Crystal & Space group & System & Method & Result \\
\hline
brannerite-type cadmium metavanadate(010) slab & - & 7.1 Å slab & PET-OMat-S (machine-learned potential) & γ_surf 0.59 J/m^2 \\
WMoTeSSe2 & Pm & - & r²SCAN+D3(BJ) & average volume per atom 21.1 Å³ per atom \\